First-principles data

BaMg3Ge2 [C2/m] by DFT (r2SCAN) -> atomic volume 25 Å³ per atom
ordered RbGa0.5Al0.5Te2 [Fddd] by r2SCAN+rVV10 -> atomic volume 38 Å³ per atom
Tl2PuF6 [P42/mnm] by DFT (r2SCAN) -> atomic volume 23 Å³ per atom
Pa2Br8Cl [C2/m] by r2SCAN+rVV10 -> atomic volume 34 Å³ per atom
C7H8O4 [P2_1/c] by r2SCAN+rVV10 -> atomic volume 9 Å³ per atom
AgAl2Te4 [P-42m] by r2SCAN+rVV10 -> atomic volume 31 Å³ per atom
FeTeSe [Pmn2_1] by DFT (r2SCAN) -> atomic volume 22 Å³ per atom
Ca2Ni2GaC [Immm] by DFT (r2SCAN) -> atomic volume 18 Å³ per atom